At the DFT-HSE06 level, Zn2SeTe (R3m) (R3m order with 12% unlike pairs) shows an energy difference ΔE with respect to the R3m arrangement having 25% dissimilar-atom pairs of -0.706 meV per atom.
According to DFT-PBEsol, rhombohedral Mg2Hg2ZnTe5 (magnesium mercury zinc telluride) (R3m) (ordered R3m structure with 0% unlike-atom pairs) has an energy difference ΔE with respect to the R3m arrangement having 25% dissimilar-atom pairs of 0.835 meV per atom.
At the Stillinger-Weber (force field) level, rhombohedral Hg2SSe (R3m) (ordered R3m structure with 50% unlike-atom pairs) shows an energy difference ΔE with respect to the R3m arrangement having 25% dissimilar-atom pairs of 0.006 meV per atom.
According to DFT-PBEsol, rhombohedral Cd2STe (R3m) (ordered R3m structure with 38% unlike-atom pairs) has an energy difference ΔE with respect to the R3m arrangement having 25% dissimilar-atom pairs of 0.814 meV per atom.